First-principles data

We ran r2SCAN on HSE06 geometries on the Ti-Si pair (TiAl–SiAl) in w-AlN (charge -1, spin 3/2, about C1 symmetry, nucleus: Al with 4 N at 1.84 to 1.95 Å, 2.9 Å from the atom with the most spin) and found that its ²⁷Al nuclear quadrupole coupling constant (NQCC) is -6.10 MHz and its ∫(ρ↑ − ρ↓) dV over the atom's Voronoi cell is 0.110 electrons.

We ran DD-PBE0 on HSE06 geometries on the Zn-N pair (ZnAl–NO) in alpha-Al$_{2}$O$_{3}$ (R-3c, #167) (charge +1, spin 1/2, about C1 symmetry, nucleus: Al with 5 O at 1.85 to 1.96 Å and 1 N at 1.94 Å, 1.94 Å from the atom with the most spin) (remark: this charge is never the stable one) and found that its ²⁷Al nuclear quadrupole coupling constant (NQCC) is -4.66 MHz and its ∫(ρ↑ − ρ↓) dV over the atom's Voronoi cell is 0.000 electrons.

When Al on Ge's site next to interstitial H in alpha-quartz GeO2 (P3121) (charge +1, spin 1/2, about C1 symmetry, nucleus: Al with 4 O at 1.69 to 1.82 Å, part of the defect, 1.82 Å from the atom with the most spin) is calculated with DFT-HSE06 (remark: HSE06, which gave the structure, may spread the hole too far), the ²⁷Al nuclear quadrupole coupling constant (NQCC) is -15.9 MHz, the asymmetry of the EFG tensor is 0.23, the ∫(ρ↑ − ρ↓) dV over the atom's Voronoi cell is -0.014 electrons, the N$_{s}$↑ − N$_{s}$↓ in the atom's PAW sphere is -0.003 electrons, the PAW-sphere p spin population of the atom is -0.008 electrons and the d-orbital spin population in the atom's PAW sphere is -0.003 electrons.

When Al on Sn's site next to F on O's site in rutile SnO2 (P42/mnm) (charge +1, spin 1/2, about Cs symmetry, nucleus: Al with 5 O at 1.85 to 2.04 Å, part of the defect, 2.04 Å from the atom with the most spin) is calculated with DD-PBE0 on HSE06 geometries, the ²⁷Al nuclear quadrupole coupling constant (NQCC) is 8.03 MHz and the ∫(ρ↑ − ρ↓) dV over the atom's Voronoi cell is -0.009 electrons.

When the Ta-Al pair (TaHf–AlHf) in ferroelectric orthorhombic HfO$_{2}$ (charge -1, spin 1/2, about C1 symmetry, nucleus: Al with 6 O at 1.89 to 2.10 Å, part of the defect, 3.73 Å from the atom with the most spin) is calculated with DFT-HSE06 (remark: the electron may be partly the host's own; the sign means little, as η is near 1), the ²⁷Al nuclear quadrupole coupling constant (NQCC) is 2.24 MHz and the asymmetry of the EFG tensor is 0.93.